Simulation summary

| Crystal | Symmetry | System | Functional | Remark | Result |
|---|---|---|---|---|---|
| LiSiNO | Pca2₁ | -3.6% uniaxial strain along [010], other dimensions held | vdW-DF-C09 | - | hole mass (harmonic mean over directions) 2.093 m_e; energy relative to the unstrained cell 7.300 meV/atom; uniaxial stress, positive in tension -6.581 GPa |
| AlBN₂ | Pmm2 | - | rev-vdW-DF2 | doubtful | hole mass (harmonic mean over directions) 1.085 m_e |
| InAlO₃ | R3̄c | - | PBEsol | doubtful | hole mass (harmonic mean over directions) 1.738 m_e |
| titanium orthosilicate (TiSiO₄) | P2 | - | r²SCAN | doubtful | hole mass (harmonic mean over directions) 2.250 m_e |